Task: estimate the HSE result for V_O with 2 added H near the a-Al2O3/a-SiO2 interface (2.6 Å from interface 1 on the amorphous Al2O3 side) (remark: one site in one model; the passivant doesn't stay bonded at the defect; includes a wider rearrangement of the stack; this method missed its lab check).
Answer: E(+2/0) − E_V, with E_V of amorphous Al2O3 3.21 eV